Simulation summary

Within r2SCAN+rVV10, CsCuWSe4 (space group No. 82) is found to have a calculated density of 5.75 g/cc, a decomposition energy ΔE_d (compound minus competing phases) of -21 meV atom⁻¹ and a cohesive energy of the solid of 4.17 eV atom⁻¹.

Rb3AuO (space group Cmcm) was studied in DFT (r2SCAN), where its magnetization M equals 0.00 μB/atom.